Calculated properties

formula & method & remark & E$_{th}$ (thermochemical, 0 K) [eV] \\
\hline
electron-impact cracking of SnFCl$_3$ gas to SnCl$_3$⁺ + F + 2e⁻ & PBE0-D3(BJ)//ωB97X-D3(BJ) & not checked against measurements & 13.11 \\
the gas-phase ion-pair formation e⁻ + PMe2(NCO) → PMe(NCO)⁺ + CH3⁻ + e⁻ & PBE0-D3(BJ)//ωB97X-D3(BJ) & not checked against measurements & 10.95 \\